La2PdCuGe2 [P-6m2], (11-20) surface, 6.4 Å film by DFT-PBEsol -> DOS near EF (about ±0.2 eV) 0.842 states/eV per atom